Calculated properties

* CuC$_{4}$N$_{2}$H$_{4}$Cl$_{2}$, neutral C$_{N}$ in a sheet, 26-atom cell: PBEsol+DMFT maximum PM-phase persistent d-shell moment 0.727 Bohr magnetons, max. instantaneous d moment 0.870 Bohr magnetons
* KCrS2 (space group P-3m1), (11-20) surface, 5.4 Å film: PBEsol+DMFT maximum PM-phase persistent d-shell moment 3.113 Bohr magnetons, max. instantaneous d moment 3.328 Bohr magnetons
* SrCo$_{2}$Ga$_{2}$ (space group #139): PBEsol+DMFT maximum PM-phase persistent d-shell moment 0.161 Bohr magnetons, max. instantaneous d moment 1.412 Bohr magnetons
* HfIrCoIn (space group #216), (110)-oriented surface, 9.0 Å film: PBEsol+DMFT maximum PM-phase persistent d-shell moment 0.473 Bohr magnetons, max. instantaneous d moment 1.490 Bohr magnetons, quasiparticle mass enhancement factor m*/m$_{b}$ 1.474
* ordered W$_{0.5}$Mo$_{0.5}$S$_{0.5}$Se$_{1.5}$ (space group #25): PBEsol+DMFT maximum PM-phase persistent d-shell moment 0.067 Bohr magnetons, max. instantaneous d moment 1.750 Bohr magnetons
* HoPd2Si2 (space group I4/mmm, No. 139), (100) slab, thickness t = 4.1 Å: PBEsol+DMFT maximum PM-phase persistent d-shell moment 0.000 Bohr magnetons, max. instantaneous d moment 0.731 Bohr magnetons, quasiparticle mass enhancement factor m*/m$_{b}$ 1.008
* Mg$_{3}$NiPd$_{2}$Ga$_{3}$ (space group #189): PBEsol+DMFT maximum PM-phase persistent d-shell moment 0.013 Bohr magnetons, max. instantaneous d moment 0.939 Bohr magnetons, quasiparticle mass enhancement factor m*/m$_{b}$ 1.037
* zinc-blende indium phosphide (space group #216), Ru$_{In}$, 1 in 16: PBEsol+DMFT maximum PM-phase persistent d-shell moment 0.327 Bohr magnetons, max. instantaneous d moment 1.428 Bohr magnetons